Relaxed structures from a DFT study of interstitial H in amorphous In-Hf-Zn oxide (In:Hf:Zn = 3:1:2)

They can include metastable forms and reference structures, such as a clean host or a free molecule. Learned potentials proposed many of the starting structures, and made any amorphous part.

A periodic cell (HHf10In30O85Zn20, charge +1), relaxed in HSE06:
146
Lattice="12.2257 0 0 0 12.2257 0 0 0 12.2257" pbc="T T T"
Hf 7.042 0.375 0.109
Zn 11.417 2.062 0.11
O 10.632 3.875 0.097
O 4.779 8.026 0.411
Zn 9.389 6.42 0.47
In 6.359 6.635 0.515
In 3.12 6.71 0.51
O 7.949 5.138 0.625
In 2.907 2.959 0.824
O 4.748 5.22 0.771
O 10.599 9.407 0.787
O 8.847 11.691 0.836
In 0.109 4.681 0.867
O 2.904 0.782 1.007
O 0.874 2.495 1.137
In 8.412 9.637 1.081
O 8.184 2.05 1.166
In 2.377 9.772 1.241
O 2.075 5.051 1.293
O 11.182 6.562 1.273
O 11.334 0.497 1.389
O 6.03 0.551 1.785
O 4.241 10.251 2.092
O 0.788 10.771 2.118
Hf 1.032 0.635 2.219
In 8.57 4.014 2.24
O 2.717 7.927 2.272
In 9.501 0.808 2.413
O 6.334 7.069 2.546
Zn 4.873 8.433 2.548
In 4.242 0.018 2.598
Zn 4.993 4.7 2.635
Zn 11.297 9.943 2.643
O 3.498 3.189 2.838
O 12.093 4.471 2.985
O 8.009 9.456 3.029
Zn 6.626 1.736 3.223
O 9.763 2.725 3.239
O 6.69 3.744 3.221
In 1.972 4.669 3.43
O 9.181 5.842 3.353
In 11.217 6.37 3.378
O 2.453 0.035 3.621
O 10.146 11.304 3.673
In 7.904 7.462 3.79
O 10.938 8.386 3.848
O 0.288 1.466 3.947
O 3.78 5.633 3.928
O 8.037 0.697 4.24
O 5.017 1.22 4.265
In 2.512 7.662 4.282
In 11.351 3.119 4.437
O 0.85 6.381 4.476
O 4.593 8.097 4.543
Hf 8.229 10.728 4.678
Zn 11.235 0.07 4.939
In 3.867 2.793 5.005
Zn 7.152 4.409 4.956
Zn 2.099 10.981 4.99
O 6.31 10.955 5.154
O 1.941 3.676 5.321
O 1.323 9.16 5.296
O 6.983 6.336 5.437
O 8.268 8.808 5.508
In 4.759 6.249 5.729
Zn 5.245 9.443 5.653
O 5.314 4.088 5.849
In 11.56 8.374 5.775
Zn 1.411 1.489 5.88
O 10.493 1.692 5.875
O 11.391 4.613 5.899
O 0.586 11.855 5.92
In 5.033 0.106 6.096
Hf 8.421 1.42 6.204
O 8.403 3.54 6.184
O 3.615 10.447 6.219
O 2.835 6.908 6.345
O 8.996 11.574 6.346
O 3.288 1.242 6.47
In 1.15 5.459 6.489
O 9.82 6.953 6.723
O 6.491 1.423 6.935
Hf 7.735 7.524 6.972
Hf 9.859 4.811 7.166
In 2.363 8.847 7.165
O 6.093 8.675 7.283
O 0.309 7.373 7.36
O 10.878 9.511 7.467
Zn 0.06 10.938 7.521
Zn 11.339 1.839 7.651
O 0.989 2.185 7.678
In 6.26 4.178 7.715
O 5.267 6.041 7.812
O 7.959 5.486 7.946
Zn 2.926 12.213 8.146
O 8.578 1.155 8.257
O 4.894 11.95 8.28
O 11.273 0.05 8.448
O 1.752 4.822 8.433
Zn 5.696 10.198 8.432
O 1.769 10.551 8.368
In 9.412 11.294 8.412
O 10.409 3.335 8.501
Hf 10.74 7.779 8.638
O 10.922 5.747 8.661
O 8.543 7.96 8.897
O 7.361 11.131 9.029
Hf 6.499 0.941 9.079
O 2.822 8.14 9.1
O 5.761 2.983 9.25
Hf 1.793 2.941 9.341
In 4.774 7.237 9.42
In 1.59 6.478 9.686
O 2.214 0.888 9.791
Zn 9.445 1.978 9.809
O 0.033 8.207 9.907
Zn 0.263 0.352 9.996
In 8.183 6.018 9.993
O 5.681 8.994 10.013
O 9.696 10.2 10.246
Hf 10.922 4.509 10.312
In 1.724 9.676 10.321
O 0.198 3.11 10.357
O 8.862 4.046 10.382
In 7.75 9.424 10.366
O 6.228 5.993 10.593
O 7.782 1.368 10.709
O 3.466 6.064 10.655
O 10.044 6.58 10.825
O 5.414 0.508 10.938
O 10.753 0.983 10.898
In 4.853 4.35 10.921
O 3.104 3.218 10.989
O 0.29 5.73 11.15
O 0.394 11.032 11.158
Zn 3.461 0.262 11.293
H 5.557 2.108 11.52
O 3.237 10.524 11.558
Zn 7.79 3.247 11.798
Zn 5.02 9.765 11.807
In 11.759 7.841 11.937
In 10.688 11.289 11.874
O 5.813 2.879 12.079
O 8.019 7.936 12.142
O 1.613 8.273 12.068
O 6.84 10.516 12.059

A periodic cell (HHf10In30O85Zn20, charge +1), relaxed in r2SCAN:
146
Lattice="12.2257 0 0 0 12.2257 0 0 0 12.2257" pbc="T T T"
Zn 11.501 2.043 0.028
O 10.591 3.827 0.032
Hf 6.993 0.417 0.118
O 5.177 2.703 0.142
O 4.779 8.045 0.415
Zn 9.38 6.46 0.453
In 6.359 6.644 0.523
In 3.112 6.719 0.508
O 7.978 5.132 0.62
In 3.017 2.919 0.779
In 0.104 4.64 0.828
O 4.764 5.246 0.785
O 10.573 9.423 0.803
O 8.828 11.745 0.812
O 2.881 0.713 1.004
O 0.916 2.495 1.077
In 8.386 9.677 1.096
O 8.097 2.106 1.196
In 2.356 9.792 1.236
O 2.077 5.047 1.264
O 11.161 6.543 1.256
O 11.329 0.523 1.368
O 6.082 0.482 1.856
O 4.247 10.255 2.068
O 0.757 10.779 2.135
Hf 1.03 0.643 2.199
In 8.505 4.095 2.345
O 2.707 7.946 2.261
In 9.488 0.845 2.397
Zn 4.876 8.445 2.546
In 4.243 0.017 2.622
Zn 4.951 4.707 2.642
O 6.337 7.077 2.562
Zn 11.272 9.958 2.654
O 3.466 3.189 2.861
O 12.065 4.461 2.944
O 7.942 9.509 3.04
Zn 6.6 1.763 3.241
O 9.742 2.753 3.23
O 6.626 3.766 3.266
In 1.949 4.678 3.394
O 9.162 5.865 3.407
In 11.207 6.372 3.37
O 2.438 0.053 3.635
O 10.102 11.325 3.657
In 7.905 7.514 3.813
O 10.844 8.399 3.823
O 0.274 1.472 3.929
O 3.757 5.66 3.92
O 8.007 0.74 4.261
O 4.999 1.256 4.279
In 2.484 7.693 4.271
In 11.346 3.135 4.433
O 0.835 6.395 4.439
O 4.574 8.143 4.538
Hf 8.173 10.772 4.684
Zn 11.202 0.078 4.911
In 3.82 2.828 5.007
Zn 7.088 4.436 5.001
Zn 2.056 10.978 4.965
O 6.254 10.997 5.152
O 1.87 3.7 5.307
O 1.256 9.181 5.261
O 6.954 6.367 5.433
O 8.228 8.857 5.535
In 4.735 6.288 5.721
Zn 5.183 9.491 5.673
Zn 1.384 1.486 5.828
O 11.341 4.69 5.837
In 11.456 8.409 5.77
O 10.461 1.702 5.851
O 5.26 4.125 5.894
O 0.543 11.859 5.897
In 5.005 0.156 6.117
Hf 8.389 1.461 6.208
O 8.397 3.57 6.154
O 3.551 10.484 6.232
O 2.805 6.923 6.342
O 8.948 11.609 6.353
O 3.249 1.276 6.482
In 1.106 5.492 6.464
O 9.774 7.007 6.721
O 6.452 1.514 6.973
Hf 7.656 7.554 6.99
Hf 9.826 4.858 7.129
In 2.279 8.856 7.159
O 0.278 7.444 7.343
O 6.066 8.769 7.295
O 10.812 9.558 7.487
Zn 0.019 10.958 7.5
Zn 11.324 1.848 7.611
O 0.966 2.172 7.622
In 6.224 4.211 7.759
O 5.348 6.155 7.798
O 7.946 5.502 7.941
Zn 2.881 12.222 8.119
O 8.539 1.18 8.271
O 4.865 12.002 8.296
O 11.242 0.076 8.435
O 10.409 3.361 8.433
O 1.684 4.836 8.408
O 1.715 10.581 8.365
In 9.388 11.289 8.406
Zn 5.654 10.256 8.47
O 10.919 5.788 8.623
Hf 10.697 7.82 8.664
O 8.488 7.984 8.902
Hf 6.477 0.992 9.115
O 2.805 8.163 9.092
O 7.34 11.188 9.08
Hf 1.763 2.946 9.301
O 5.733 3.029 9.331
In 4.761 7.269 9.451
In 1.595 6.482 9.692
O 2.191 0.889 9.783
Zn 9.447 1.988 9.76
O 0.022 8.221 9.9
Zn 0.241 0.358 9.967
In 8.159 6.054 9.994
O 5.658 9.037 10.036
Hf 10.944 4.524 10.237
O 9.711 10.162 10.235
O 0.145 3.062 10.316
O 8.886 4.092 10.294
In 1.697 9.683 10.311
In 7.73 9.448 10.382
O 6.207 5.98 10.608
O 3.466 6.085 10.662
O 7.735 1.505 10.761
O 10.043 6.63 10.795
O 5.383 0.478 10.947
O 10.699 0.98 10.873
O 2.984 3.339 10.892
In 4.855 4.301 10.968
O 0.27 5.71 11.13
O 0.393 11.069 11.174
Zn 3.398 0.226 11.274
O 3.222 10.511 11.546
H 5.127 1.934 11.748
Zn 5.01 9.798 11.848
Zn 8.304 3.255 11.895
In 11.736 7.853 11.938
In 10.672 11.298 11.877
O 1.59 8.279 12.063
O 6.823 10.546 12.073
O 8.014 7.949 12.151

A periodic cell (HHf10In30O85Zn20, charge +1), relaxed in HSE06:
146
Lattice="12.2257 0 0 0 12.2257 0 0 0 12.2257" pbc="T T T"
Zn 11.494 2.048 0.033
O 10.61 3.835 0.037
Hf 7.001 0.404 0.118
O 5.142 2.721 0.149
O 4.77 8.037 0.4
Zn 9.377 6.439 0.454
In 3.11 6.722 0.52
In 6.36 6.655 0.521
O 7.97 5.123 0.658
In 2.995 2.917 0.78
In 0.108 4.648 0.837
O 4.772 5.265 0.79
O 10.57 9.424 0.782
O 8.832 11.737 0.814
O 2.871 0.723 1.003
O 0.914 2.501 1.087
In 8.389 9.67 1.087
O 8.086 2.093 1.21
O 11.169 6.548 1.249
In 2.349 9.787 1.229
O 2.074 5.055 1.274
O 11.328 0.529 1.372
O 6.06 0.479 1.837
O 4.228 10.263 2.054
O 0.762 10.785 2.11
Hf 1.028 0.646 2.204
O 2.706 7.952 2.263
In 9.492 0.846 2.391
In 8.496 4.104 2.379
O 6.356 7.135 2.539
Zn 4.862 8.456 2.544
In 4.23 0.019 2.608
Zn 4.939 4.683 2.635
Zn 11.269 9.97 2.636
O 3.457 3.194 2.861
O 12.072 4.476 2.953
O 7.993 9.511 3.034
Zn 6.6 1.749 3.228
O 9.755 2.758 3.205
O 6.627 3.766 3.286
In 1.953 4.68 3.401
O 9.172 5.893 3.392
In 11.217 6.387 3.353
O 2.437 0.04 3.623
O 10.111 11.342 3.657
In 7.899 7.518 3.811
O 10.904 8.405 3.826
O 0.281 1.49 3.937
O 3.762 5.659 3.922
O 8.016 0.743 4.261
O 4.992 1.256 4.27
In 2.485 7.683 4.269
In 11.336 3.14 4.425
O 0.834 6.396 4.441
O 4.561 8.143 4.543
Hf 8.187 10.776 4.678
Zn 11.21 0.093 4.917
In 3.827 2.826 5.008
Zn 7.065 4.428 5.037
Zn 2.08 10.987 4.99
O 6.265 11.002 5.144
O 1.904 3.717 5.31
O 1.294 9.174 5.279
O 6.936 6.372 5.434
O 8.232 8.847 5.513
In 4.724 6.293 5.721
Zn 5.202 9.49 5.665
Zn 1.389 1.484 5.834
In 11.513 8.413 5.755
O 10.464 1.704 5.852
O 5.246 4.128 5.922
O 11.355 4.656 5.86
O 0.55 11.852 5.897
In 5.025 0.163 6.11
O 8.419 3.563 6.129
Hf 8.395 1.46 6.212
O 2.799 6.923 6.337
O 3.574 10.476 6.25
O 8.946 11.606 6.358
O 3.261 1.263 6.46
In 1.111 5.484 6.464
O 9.763 6.983 6.717
O 6.461 1.501 6.971
Hf 7.676 7.555 6.977
Hf 9.82 4.844 7.128
In 2.316 8.853 7.162
O 0.264 7.413 7.324
O 6.092 8.769 7.282
O 10.833 9.539 7.456
Zn 0.024 10.957 7.504
Zn 11.327 1.86 7.615
O 0.972 2.177 7.622
In 6.162 4.254 7.799
O 5.287 6.164 7.813
O 7.918 5.489 7.935
Zn 2.895 12.212 8.12
O 8.534 1.178 8.278
O 4.876 12.003 8.29
O 11.237 0.074 8.427
O 10.391 3.356 8.447
O 1.683 4.841 8.411
O 1.722 10.56 8.364
In 9.381 11.31 8.41
Zn 5.677 10.253 8.46
O 10.898 5.775 8.626
Hf 10.713 7.803 8.623
O 8.503 7.975 8.898
Hf 6.472 0.994 9.116
O 2.795 8.147 9.096
O 7.339 11.194 9.087
Hf 1.759 2.95 9.304
O 5.712 3.037 9.335
In 4.754 7.268 9.478
In 1.6 6.468 9.703
O 2.192 0.894 9.775
Zn 9.436 1.991 9.773
O 0.014 8.203 9.895
Zn 0.235 0.355 9.962
In 8.163 6.048 9.978
O 5.669 9.026 10.025
Hf 10.937 4.526 10.249
O 9.686 10.196 10.229
O 0.139 3.061 10.306
O 8.883 4.096 10.318
In 1.683 9.67 10.309
In 7.734 9.444 10.375
O 6.216 5.966 10.609
O 3.464 6.091 10.677
O 7.722 1.514 10.769
O 10.033 6.606 10.809
O 10.699 0.976 10.879
O 2.972 3.352 10.899
O 5.384 0.489 10.959
In 4.837 4.31 10.986
O 0.274 5.706 11.13
O 0.373 11.052 11.146
Zn 3.396 0.218 11.274
O 3.208 10.5 11.537
H 5.119 1.945 11.771
Zn 5.006 9.79 11.837
Zn 8.269 3.265 11.914
In 11.73 7.843 11.925
In 10.668 11.297 11.865
O 8.012 7.951 12.146
O 1.576 8.278 12.067
O 6.832 10.535 12.066

A periodic cell (HHf10In30O85Zn20, charge -1), relaxed in r2SCAN:
146
Lattice="12.2257 0 0 0 12.2257 0 0 0 12.2257" pbc="T T T"
O 10.703 3.85 0.025
Zn 11.511 2.053 0.136
O 4.764 8.004 0.348
Zn 9.364 6.665 0.441
In 6.338 6.584 0.46
In 3.092 6.686 0.516
O 8.059 5.254 0.647
O 4.733 5.139 0.801
O 10.51 9.485 0.786
O 8.759 11.856 0.769
In 0.064 4.754 0.905
In 2.848 2.909 1.031
In 8.251 9.848 1.049
O 2.853 0.691 1.098
O 8.235 2.207 1.135
In 2.398 9.804 1.245
O 0.82 2.479 1.308
O 11.154 6.636 1.288
O 11.334 0.461 1.394
O 2.036 5.066 1.36
O 5.991 0.654 1.779
O 4.305 10.215 2.077
O 0.774 10.711 2.178
Hf 1.017 0.575 2.272
In 8.551 4.069 2.313
O 2.74 7.93 2.276
In 9.462 0.85 2.364
O 6.23 6.898 2.542
Zn 4.856 8.375 2.514
Zn 11.241 9.93 2.616
In 4.271 12.204 2.638
Zn 5.058 4.841 2.714
O 3.493 3.21 2.962
O 12.042 4.497 3.012
O 7.912 9.419 2.982
Zn 6.604 1.769 3.254
O 9.773 2.73 3.265
O 6.68 3.769 3.316
O 9.164 5.858 3.391
In 11.188 6.4 3.42
In 1.94 4.69 3.489
O 10.107 11.285 3.612
O 2.47 12.192 3.671
In 7.825 7.431 3.756
O 10.905 8.418 3.876
O 0.327 1.433 4.009
O 3.76 5.653 3.974
O 8.034 0.69 4.196
O 5.014 1.23 4.288
In 2.51 7.669 4.301
In 11.364 3.102 4.475
O 0.844 6.396 4.495
O 4.607 8.074 4.505
Hf 8.23 10.678 4.63
Zn 11.184 12.207 4.947
Zn 2.059 10.901 4.987
O 6.298 10.933 5.033
In 3.832 2.783 5.07
Zn 7.117 4.333 5.131
O 1.276 9.117 5.328
O 1.892 3.692 5.365
O 6.96 6.297 5.405
O 8.261 8.767 5.467
Zn 5.253 9.433 5.585
In 4.777 6.257 5.764
In 11.474 8.359 5.845
Zn 1.4 1.407 5.864
O 10.566 1.635 5.885
O 11.354 4.668 5.882
O 0.55 11.784 5.921
O 5.27 4.065 5.951
In 5.022 0.035 6.051
Hf 8.473 1.406 6.144
O 8.543 3.479 6.106
O 3.6 10.374 6.168
O 9.091 11.517 6.244
O 2.844 6.881 6.381
O 3.28 1.17 6.457
In 1.096 5.47 6.523
O 9.852 6.994 6.751
O 6.544 1.265 6.905
Hf 7.706 7.47 6.973
Hf 9.839 4.787 7.2
O 6.089 8.664 7.177
In 2.345 8.796 7.201
O 0.315 7.4 7.43
O 10.854 9.536 7.548
Zn 11.475 1.799 7.639
Zn 0.108 10.909 7.567
O 1.121 2.191 7.666
O 5.401 6.155 7.824
O 7.995 5.492 7.888
In 5.856 4.101 7.98
O 8.711 1.047 8.144
Zn 2.957 12.188 8.137
O 4.899 11.815 8.195
In 9.515 11.22 8.331
Zn 5.602 10.053 8.395
O 1.816 10.53 8.368
O 11.363 0.046 8.486
O 10.518 3.28 8.452
O 1.509 4.856 8.479
O 10.846 5.747 8.743
Hf 10.68 7.78 8.758
O 7.389 10.982 8.833
H 6.835 2.983 8.919
O 8.47 7.984 8.873
Hf 6.647 0.646 8.969
O 4.11 3.565 9.013
O 2.858 8.139 9.161
Hf 2.117 2.958 9.254
In 4.751 7.128 9.548
O 2.27 0.853 9.738
Zn 9.471 1.98 9.722
In 1.545 6.529 9.694
In 8.241 5.984 9.937
O 0.057 8.275 9.918
Zn 0.329 0.477 10.043
O 5.666 8.941 10.005
O 9.696 10.196 10.224
O 9.019 4.062 10.33
Hf 11.153 4.365 10.263
O 0.422 3.054 10.355
In 7.731 9.431 10.373
In 1.737 9.742 10.351
O 7.932 1.101 10.518
O 6.255 5.859 10.592
O 5.411 0.486 10.709
O 3.381 5.968 10.724
O 10.001 6.941 10.785
O 10.796 1.07 10.887
In 4.779 4.11 11.043
O 0.248 5.764 11.166
O 0.376 11.091 11.18
Zn 3.492 0.422 11.282
O 3.101 2.876 11.279
O 3.251 10.604 11.577
O 6.177 2.808 11.836
Zn 7.967 3.477 11.813
Zn 5.017 9.809 11.797
In 10.62 11.367 11.841
In 11.721 7.964 11.95
O 6.761 10.662 11.956
O 1.603 8.312 12.092
Hf 6.86 0.773 12.189
O 7.913 8.039 12.206

A periodic cell (HHf10In30O85Zn20, charge -1), relaxed in HSE06:
146
Lattice="12.2257 0 0 0 12.2257 0 0 0 12.2257" pbc="T T T"
O 10.703 3.876 0.048
Zn 11.493 2.072 0.13
Zn 9.37 6.614 0.416
O 4.764 8.005 0.358
In 6.347 6.603 0.467
In 3.103 6.684 0.533
O 8.038 5.244 0.688
O 4.75 5.163 0.809
O 10.52 9.478 0.763
O 8.758 11.846 0.774
In 0.075 4.758 0.909
In 2.817 2.898 1.04
In 8.266 9.835 1.034
O 2.841 0.699 1.089
O 8.206 2.201 1.157
In 2.392 9.788 1.247
O 0.805 2.475 1.315
O 11.157 6.635 1.283
O 11.322 0.466 1.386
O 2.037 5.073 1.374
O 5.963 0.646 1.773
O 4.268 10.223 2.098
O 0.776 10.715 2.151
Hf 1.002 0.572 2.273
In 8.542 4.07 2.341
O 2.733 7.924 2.281
In 9.46 0.851 2.353
O 6.264 6.964 2.528
Zn 4.853 8.388 2.521
Zn 11.238 9.936 2.603
In 4.247 12.208 2.63
Zn 5.038 4.796 2.709
O 3.493 3.214 2.951
O 12.055 4.51 3.015
O 7.954 9.434 2.971
Zn 6.597 1.755 3.245
O 9.786 2.731 3.24
O 6.681 3.765 3.333
O 9.177 5.871 3.395
In 11.198 6.406 3.406
In 1.949 4.703 3.497
O 10.118 11.301 3.613
O 2.457 12.197 3.661
In 7.84 7.443 3.751
O 10.951 8.415 3.872
O 0.312 1.437 4.007
O 3.773 5.65 3.978
O 8.039 0.697 4.202
O 5.003 1.219 4.286
In 2.515 7.668 4.304
In 11.362 3.106 4.459
O 0.852 6.396 4.496
O 4.598 8.074 4.512
Hf 8.24 10.695 4.619
Zn 11.188 0.004 4.955
Zn 2.081 10.917 5.01
In 3.826 2.772 5.058
O 6.311 10.933 5.052
Zn 7.101 4.345 5.152
O 1.3 9.12 5.329
O 1.913 3.695 5.356
O 6.959 6.315 5.408
O 8.283 8.774 5.441
Zn 5.262 9.428 5.589
In 4.779 6.265 5.768
In 11.508 8.374 5.83
Zn 1.398 1.414 5.889
O 10.562 1.653 5.89
O 5.248 4.057 5.944
O 11.377 4.643 5.885
O 0.557 11.79 5.923
In 5.032 0.038 6.055
O 8.542 3.478 6.098
Hf 8.479 1.403 6.157
O 3.614 10.368 6.185
O 9.095 11.52 6.245
O 2.847 6.891 6.369
O 3.288 1.165 6.451
In 1.107 5.476 6.521
O 9.884 7.004 6.726
O 6.546 1.259 6.915
Hf 7.758 7.487 6.952
Hf 9.848 4.778 7.184
O 6.109 8.632 7.171
In 2.348 8.79 7.204
O 0.327 7.413 7.407
O 10.87 9.533 7.535
Zn 0.117 10.918 7.569
Zn 11.46 1.825 7.658
O 1.111 2.195 7.685
O 5.335 6.105 7.839
O 8.029 5.534 7.865
In 5.767 4.065 7.974
O 8.704 1.032 8.155
O 4.909 11.804 8.193
Zn 2.969 12.19 8.155
In 9.521 11.216 8.329
Zn 5.625 10.035 8.38
O 1.821 10.519 8.378
O 11.355 0.05 8.474
O 10.476 3.293 8.469
O 1.568 4.879 8.461
O 10.907 5.736 8.689
Hf 10.707 7.755 8.716
O 7.395 10.972 8.83
H 6.845 3.035 8.882
O 8.512 7.994 8.866
Hf 6.649 0.627 8.972
O 4.094 3.527 9.057
O 2.849 8.125 9.158
Hf 2.086 2.976 9.285
In 4.749 7.119 9.545
Zn 9.461 1.98 9.738
In 1.564 6.51 9.713
O 2.267 0.867 9.757
In 8.207 5.975 9.907
O 0.044 8.255 9.923
Zn 0.322 0.452 10.033
O 5.678 8.919 9.99
O 9.675 10.232 10.231
O 0.376 3.117 10.344
Hf 11.1 4.426 10.281
O 8.989 4.067 10.352
In 7.739 9.427 10.365
In 1.725 9.72 10.352
O 7.907 1.119 10.521
O 6.253 5.87 10.605
O 5.408 0.461 10.719
O 3.393 5.99 10.742
O 10.009 6.798 10.759
O 10.801 1.064 10.889
In 4.761 4.118 11.068
O 0.261 5.783 11.183
O 0.364 11.069 11.157
Zn 3.485 0.372 11.283
O 3.041 2.968 11.301
O 3.242 10.573 11.575
O 6.145 2.798 11.836
Zn 7.926 3.489 11.837
Zn 5.021 9.789 11.776
In 10.622 11.367 11.837
In 11.731 7.942 11.947
O 6.772 10.635 11.953
O 1.598 8.309 12.097
Hf 6.85 0.767 12.194
O 7.942 8.031 12.18

A periodic cell (HHf10In30O85Zn20, charge -1), relaxed in r2SCAN:
146
Lattice="12.2257 0 0 0 12.2257 0 0 0 12.2257" pbc="T T T"
Hf 6.866 0.643 0.049
Zn 11.415 2.054 0.128
O 10.606 3.852 0.145
O 4.764 8.025 0.407
In 6.325 6.597 0.486
In 3.112 6.666 0.485
O 8 5.226 0.67
Zn 9.319 6.685 0.667
O 4.729 5.122 0.765
O 10.533 9.425 0.765
O 8.781 11.73 0.782
In 2.965 2.979 0.863
In 0.099 4.673 0.904
O 2.931 0.779 1.021
O 8.295 2.099 1.109
O 0.894 2.488 1.14
In 8.25 9.693 1.059
O 2.073 5.028 1.321
In 2.37 9.753 1.267
O 11.338 0.484 1.383
O 11.267 6.532 1.363
O 6.083 0.537 1.887
H 8.962 7.634 2.017
Hf 1.027 0.632 2.221
In 8.63 3.986 2.218
O 4.217 10.219 2.168
O 0.768 10.751 2.155
O 2.714 7.881 2.268
In 9.461 0.778 2.37
Zn 4.874 8.398 2.544
In 4.264 0.006 2.624
O 6.221 6.886 2.576
Zn 11.254 9.913 2.603
Zn 5.08 4.828 2.685
O 3.503 3.184 2.891
O 12.085 4.428 3.032
O 7.659 9.586 2.995
O 6.726 3.757 3.232
Zn 6.6 1.788 3.279
O 9.744 2.658 3.295
In 1.963 4.641 3.454
In 11.147 6.316 3.45
O 2.452 0.033 3.626
In 7.936 7.469 3.644
O 10.113 11.272 3.643
O 9.149 5.599 3.68
O 10.904 8.373 3.831
O 0.28 1.452 3.944
O 3.752 5.631 3.966
O 8.005 0.699 4.238
O 5.002 1.224 4.303
In 2.502 7.64 4.287
In 11.331 3.104 4.481
O 0.811 6.379 4.523
O 4.59 8.083 4.532
Hf 8.174 10.745 4.631
Zn 11.194 0.044 4.926
Zn 7.351 4.529 4.887
In 3.895 2.833 5.037
Zn 2.069 10.962 4.956
O 6.291 10.963 5.225
O 1.299 9.158 5.285
O 1.924 3.661 5.366
O 6.999 6.403 5.421
O 8.338 8.827 5.422
Zn 5.223 9.442 5.615
O 5.393 4.11 5.802
In 4.791 6.251 5.753
In 11.543 8.358 5.764
Zn 1.399 1.51 5.893
O 10.5 1.688 5.896
O 0.574 11.872 5.898
O 11.395 4.608 5.968
In 4.987 0.103 6.115
Hf 8.405 1.432 6.183
O 3.583 10.427 6.189
O 8.385 3.572 6.276
O 9.019 11.594 6.294
O 2.838 6.911 6.359
O 3.261 1.271 6.513
In 1.153 5.463 6.514
O 9.885 6.999 6.704
O 6.487 1.407 6.926
Hf 7.791 7.584 6.913
Hf 9.864 4.861 7.223
O 6.112 8.657 7.22
In 2.337 8.846 7.18
O 0.326 7.411 7.41
O 10.885 9.562 7.438
Zn 0.074 10.97 7.507
Zn 11.323 1.863 7.675
O 0.98 2.193 7.717
In 6.351 4.178 7.674
O 5.206 5.967 7.833
O 7.974 5.585 7.963
Zn 2.896 0.023 8.176
O 8.63 1.172 8.204
O 4.844 11.914 8.255
O 11.29 0.067 8.447
Zn 5.627 10.155 8.374
O 1.761 10.577 8.378
In 9.411 11.317 8.36
O 10.44 3.382 8.543
O 1.713 4.828 8.46
Hf 10.731 7.893 8.657
O 10.824 5.841 8.763
O 8.568 8.018 8.872
O 7.331 11.104 8.895
Hf 6.482 0.911 9.072
O 2.811 8.158 9.123
O 5.815 2.955 9.203
Hf 1.784 2.963 9.385
In 4.744 7.144 9.469
In 1.563 6.506 9.706
O 2.183 0.892 9.82
Zn 9.436 2.012 9.794
O 0.007 8.25 9.941
Zn 0.25 0.361 10.013
O 5.613 8.975 9.955
In 8.191 6.144 10.057
O 9.702 10.197 10.175
In 7.686 9.52 10.332
In 1.708 9.699 10.346
O 0.202 3.164 10.419
O 8.84 4.101 10.375
Hf 10.894 4.551 10.384
O 7.835 1.256 10.605
O 6.21 5.892 10.601
O 3.409 6.017 10.677
O 5.366 0.451 10.814
O 10.757 1.019 10.881
O 3.144 3.167 11.001
In 5.033 4.065 10.979
O 10.018 6.605 11.016
O 0.27 5.758 11.186
O 0.362 11.05 11.186
Zn 3.463 0.298 11.302
O 3.222 10.544 11.589
Zn 7.829 3.371 11.828
Zn 5.005 9.771 11.762
In 10.611 11.305 11.852
In 11.73 7.833 11.986
O 7.832 8.029 11.952
O 6.738 10.635 12.005
O 1.599 8.277 12.079
O 6.043 2.712 12.175
